Simulation summary

Formula & Symmetry & System & Method & Remark & Result \\
\hline
monoclinic HfO2(010) between TiN(001) electrodes & - & Hf atom (bonded to 6 O at 2.14 to 2.48 Å and 1 Hf at 3.08 Å; 2.1 Å from the defect's centre; 3.1 Å into the monoclinic HfO2(010) from the electrode's outer plane) at an O vacancy (4.4 Å into the monoclinic HfO2(010) from the electrode's outer plane) in a stack & r²SCAN & one small model of the interface; the stack has a lower, rebuilt form & Bader charge of Hf (ground state) 1.57 e; gain of electrons on the atom with a core hole (in the bands within about 1 eV of the Fermi level) 0.28 \\
amorphous In-Ga oxide (In:Ga = 3:1) & - & O atom (bonded to 4 In; 3.73 Å from the defect) at interstitial H (charge -1; as a hydroxyl; nearest metals Ga at 2.3 Å, In at 2.7 Å, In at 2.8 Å, In at 2.9 Å and In at 3.1 Å) & r²SCAN & such values missed their lab check; a learned potential made the glass; metals trap two of the electrons, and in HSE06 such forms are almost never as stable as charge +1; includes a lasting rearrangement of the glass & quadrupole coupling C_Q of ¹⁷O 1.43 MHz; field-gradient asymmetry η 0.38 \\
Mg_Ga defect near the interface between amorphous Al2O3 and the amorphous InGaZnO4 beneath it & - & at a depth of 0.2 Å in amorphous InGaZnO4 from interface 2, 5-fold coordinated by O & HSE & one site in one model & net spin moment (charge state -1) 0.00 μB; length of the Mg atom's shortest bond, to O (charge state -1) 1.960 Å; intrinsic atomic orbital (IAO) charge of the Mg atom (charge state -1) 1.66 e \\
CH2CCHC* → CHCCHC* + H*, Al/Cu-terminated θ-CuAl2(101) & - & - & harmonic transition-state theory on r²SCAN+rVV10//rev-vdW-DF2 & the same calculation in rev-vdW-DF2 missed its lab check on barriers; the surface itself rearranges & log10 of the forward rate constant in s⁻¹ (200 °C) -2.2; log10 of the forward rate constant in s⁻¹ (300 °C) 0.4; log10 of the forward rate constant in s⁻¹ (400 °C) 2.3; log10 of the backward rate constant in s⁻¹ (300 °C, per site at unit coverages) 4.5 \\
amorphous InGaZnO4 (a-InGaZnO4) & - & O atom (neighbours Ga at 1.86 Å (which has 5 O), Ga at 1.89 Å (5 O), In at 2.16 Å (5 O)), melt-quench model no. 6, without defects, 1 eV smearing, energy calibration from the experimental ZnO peak position & r²SCAN with half a core hole & such values missed their lab check; a learned potential made the glass & onset of the O K-edge absorption (where the cross-section reaches 0.25 Mb) 532.00 eV; centroid of the O K-edge absorption (over 528 to 548 eV) 539.19 eV; peak energy of the O K-edge absorption (1st of 3 peaks) 534.4 eV; peak energy of the O K-edge absorption (2nd of 3 peaks) 538.6 eV; peak energy of the O K-edge absorption (3rd of 3 peaks) 540.8 eV \\
AlN & - & Hf–Y defect pair (Hf_Al–Y_Al), charge -1, spin 1, about Cs symmetry, nucleus: Al with 4 N at 1.80 to 1.92 Å, 3.27 Å from the atom with the most spin, mean of 2 alike & HSE & the isotropic part lacks core polarization & isotropic ²⁷Al hyperfine coupling a 17.1 MHz; axial ²⁷Al hyperfine coupling b (A∥ = a + 2b) 0.86 MHz \\
the reaction Mo(NH3)I3* → MoI3* + NH3* on Mo/N-terminated β-Mo2N(001) & - & - & harmonic transition-state theory on RPBE//rev-vdW-DF2 & close to its periodic image, so may depend on the cell's size; no saddle, as the path falls straight to the products; further bonds break past the saddle & log10 of the forward rate constant in s⁻¹ (200 °C) 12.3; log10 of the forward rate constant in s⁻¹ (300 °C) 12.4; log10 of the forward rate constant in s⁻¹ (400 °C) 12.5 \\
β-Si3N4(0001) surface with 6.0 NH2 and 6.0 NH groups per nm² & - & N atom (in BClH3N2; bonded to H, B and N) of the adsorbed product of the step N-BCl2* + N2H4 → N-BCl(NHNH2)* + HCl (earlier: BCl3 binds at N-H and loses Cl as HCl), surface coverage 0.67 nm⁻² & r²SCAN+rVV10 & the product may have lower forms & bond length N-H 1.01 Å; bond length N-B 1.41 Å; bond length N-N 1.42 Å; height above the adsorbate-free surface's top heavy atom 2.3 Å \\
missing oxygen atom in amorphous In-Zn oxide with an In-to-Zn atomic ratio of 1:3 & - & - & DD-PBE0 & a learned potential made the glass; not checked against measurements & standard deviation over samples of the long-range migration barrier from the deepest site (charge +2) 0.18 eV \\
amorphous In-Ga oxide (In:Ga = 1:2) & - & O atom (of a hydroxyl; neighbours Ga at 1.97 Å (which has 5 O), Ga at 1.99 Å (6 O); H at 0.970 Å; 0.97 Å from the defect) at interstitial H (charge +1; as a hydroxyl; nearest metals Ga at 2.5 Å, Ga at 2.5 Å, Ga at 2.7 Å, Ga at 3.3 Å and Ga at 3.5 Å) & LAK with a full core hole on r²SCAN geometries & such values missed their lab check; a learned potential made the glass & shift of the onset of the O K-edge absorption (relative to the same atom without the defect) 1.20 eV; shift of the centroid of the O K-edge absorption (relative to the same atom without the defect) 0.71 eV \\
ZrO2 (polar orthorhombic, No. 29) doped with Al on 3.12% of cation sites and H on 1.56% of anion sites & - & zero external stress, single Zr31AlO63H SQS cell, concerted ferroelectric switching by O migration across the cation layers via Pbcm & r²SCAN+rVV10 & this method missed its lab check; real films switch at far lower fields & intrinsic coercive field from the path's steepest slope (forward) 13.6 MV/cm; intrinsic coercive field from the path's steepest slope (backward) 12.0 MV/cm \\
AlGaSb2 & P-4m2 & Gd on the Al site (Gd_Al), atomically ordered alloy & DD-RSH-CAM & - & only stable charge 0.00 e \\
Br/Mo(100) with 1.3 Br atoms nm⁻² adsorbed on the originally clean surface & - & reaction HBr(g) → Br(surface) + 1/2 H2(g), 0.79 nm² surface cell & RPBE//r²SCAN+rVV10 & r2SCAN+rVV10 missed its lab check; a rebuilt layer, which a real surface needn't reach; r2SCAN+rVV10's magnetism here may be an artefact & mean reaction energy (from zero up to this coverage) -2.04 eV \\
atomic Cl adsorbed on Al/Ni-terminated NiAl(110) precovered with 12.8 Al per nm² & - & 0.94 nm² cell & r²SCAN+rVV10//rev-vdW-DF2 & the same calculation in rev-vdW-DF2 missed its lab check on clean surfaces; the surface itself rearranges & adsorption energy (negative if bound) -3.83 eV; change in adsorption energy from the clean surface (positive if weaker) -0.38 eV \\
a-Ga-Zn-O (cation ratio Ga:Zn = 2:1) & - & O atom (bonded to 2 Ga and 1 Zn; 3.08 Å from the defect) at interstitial H (charge -1; as a hydroxyl; nearest metals Ga at 2.4 Å, Zn at 2.7 Å, Ga at 2.7 Å, Ga at 3.0 Å and Zn at 3.1 Å) & HSE06 on r²SCAN geometries & such values missed their lab check; a learned potential made the glass; metals trap two of the electrons & quadrupole coupling C_Q of ¹⁷O 5.17 MHz \\
hydroxylated (010) face of beta-Ga2O3 bearing 5.8 terminal and 5.8 bridging OH groups per square nanometer & - & C atom (in C5H7O2; bonded to 3 H and C; 2.8 Å above the adsorbate-free surface's top heavy atom) of reacted acetylacetone (enol) (split into C5H7O2 (on Ga) and H (on O)), surface coverage 0.73 nm⁻² & PBEsol ΔSCF on r²SCAN+rVV10 geometries & not checked against measurements; other products may be lower & core-level C 1s binding-energy shift (relative to C bonded to 3 H and C in gaseous Hacac, 1.49 Å from its heavy neighbour) -0.63 eV \\
H_i defect in amorphous In-Ga-Zn oxide, cation ratio In:Ga:Zn = 2:2:1 & - & sample-averaged & HSE06 (relaxed in HSE06) + transition-state theory with r²SCAN prefactors & a learned potential made the glass; the activation energy is too high, to judge by measurements & log10 of the defect's diffusivity in cm²/s (at 100 °C, Fermi level at the conduction band minimum, with trapping at charge -1) -17.5; log10 of the defect's diffusivity in cm²/s (at 200 °C, Fermi level at the conduction band minimum, with trapping at charge -1) -14.1; log10 of the defect's diffusivity in cm²/s (at 300 °C, Fermi level at the conduction band minimum, with trapping at charge -1) -11.9; log10 of the defect's diffusivity in cm²/s (at 400 °C, Fermi level at the conduction band minimum, with trapping at charge -1) -10.4 \\
bare W(110) & - & ordered monolayer of the thiol C6H6S (R-SH → RS* + ½ H2, R = phenyl), 4.04 molecules per nm², 2 per cell & rev-vdW-DF2 & this kind of calculation missed its lab check; such tilts were far too large; a ring has leant over, and binds through its carbons & mean tilt of the tails from the surface normal 38.5 degrees \\
monoclinic HfO2 & P2_1/c & Ti–Y defect pair (Ti_Hf–Y_Hf), lowest formation energy configuration for each q & r²SCAN & not checked against measurements & relaxation volume (charge -1, Fermi level at the valence band top) 3.6 Å³; relaxation volume (charge -1, Fermi level at the conduction band bottom) 2.8 Å³; slope of the formation energy with tensile biaxial strain in the (001) plane (charge -1, Fermi level at the valence band top) -41 meV/%; slope of the formation energy with tensile strain under uniaxial stress along [100] (charge -1, Fermi level at the valence band top) -53 meV/% \\
atomic Br adsorbate on Si-terminated Mo3Si(110) with a preadsorbed Br density of 7.4 per nm² & - & surface cell area 1.35 nm² & rev-vdW-DF2 & - & net Bader charge on the adsorbate -0.58 e; work function change on adsorption 0.01 eV; highest harmonic wavenumber of the adsorbate 163 cm-1 \\
Si(111), with one H on each top Si atom & - & etch step (*Si)3Si(OH) + H2O(g) + NH3(g) → (*Si)2Si(OH)2 + *SiH + NH3(g) (H2O breaking the Si-Si back bond, with NH3 as the proton's relay), 1.15 nm² cell & r²SCAN+rVV10 & the saddle covers only part of the step & zero-point correction to the activation barrier (from the adsorbed state) -0.09 eV; zero-point correction to the transition-state energy (relative to the separated reactants) 0.09 eV \\
NTa(100) slab & Fm-3m & 15.4 Å slab, with a stepped cut in a cell of 3.11 × 6.22 Å, on one of the slab's two faces, for the outermost N atom & r²SCAN & in r2SCAN the structure is unstable, or nearly so, even before it's strained; may depend on the slab's thickness; r2SCAN probably overstates the clean faces' magnetism; the clean faces are a reconstruction, which may need heat to form; the slab has begun to turn into another phase & Bader charge (the lower of its 2 distinct values) -1.77 e; Bader charge (the higher of its 2 distinct values) -1.37 e; shortest N-Ta distance (the lower of its 2 distinct values) 1.884 Å; shortest N-Ta distance (the higher of its 2 distinct values) 2.193 Å \\
SiO2 on strained Si0.75Ge0.25(001) lattice-matched in plane to Si & - & Si atom (bonded to 3 Si at 2.32 to 2.36 Å and 1 Ge at 2.41 Å; 3.8 Å from the defect's centre; 7.7 Å into the Si0.75Ge0.25 from the interface) at a Ge vacancy (charge -2; 7.7 Å into the Si0.75Ge0.25 from the interface) in a stack & PBEsol ΔSCF on HSE06 geometries & atoms' shifts narrowly missed their lab check; one small model of the interface; the alloy is an ordered stand-in; the frozen core made Si's shifts 12% too large in test molecules & core-level Si 2p binding-energy shift (relative to the mean line inside the Si0.75Ge0.25 without the defect) -0.70 eV; initial-state part of the Si 2p shift (relative to the mean line inside the Si0.75Ge0.25 without the defect) -0.68 eV; final-state (screening) part of the Si 2p shift (relative to the mean line inside the Si0.75Ge0.25 without the defect) -0.02 eV \\
reaction Ru(C6H6)(tmm)* → Ru(tmm)* + C6H6* on Ru(0001) precovered with 7.5 NH per nm² & - & 1.59 nm² cell, tmm: trimethylenemethane & harmonic transition-state theory on rev-vdW-DF2 & this method missed its lab check on clean surfaces' barriers; the layer has a lower arrangement that the search missed; the path may rise further; any barrier to entering the layer is left out; only an estimate, as no saddle converged; may be too fast, as any rise to the separated fragments isn't counted & log10 of the reaction probability per collision from the gas (300 °C, if the layer doesn't block it) -5.3 \\